{"compound": "Si (elemental silicon)", "system": "substitutional Pt, charge -1, spin 1/2, about C1 symmetry, nucleus: Si with 4 Si at 2.35 to 2.38 Å, 3.76 Å from the atom with the most spin", "method": "DD-PBE0 on HSE06 geometries", "remark": "not the lowest state that a search found; the ground state is unsure; rough, as it's sensitive to the k-mesh; the isotropic part lacks core polarization", "²⁹Si Fermi contact term [MHz]": -24.9, "anisotropic HF interaction constant b for ²⁹Si (defined by A∥ = a + 2b) [MHz]": -2.98}